Computed values

According to r2SCAN+rVV10, K2AgAuTe2 [P2/m, no. 10] has a formation enthalpy of -0.69 eV per atom.